Calculated properties

formula	space group	theory	density of states within about 0.2 eV of the Fermi energy [states/eV per atom]	average electron speed at the Fermi level [10⁵ m/s]
HfTaC2	R-3m	r²SCAN+SOC	0.267	7.780